Computed values

compound & space group & case & theory & hole effective mass mh* harmonically averaged over directions [m0] \\
\hline
ZrTi3O8 & P2 & -0.8% uniaxial strain along [001] & SCAN & 2.200 \\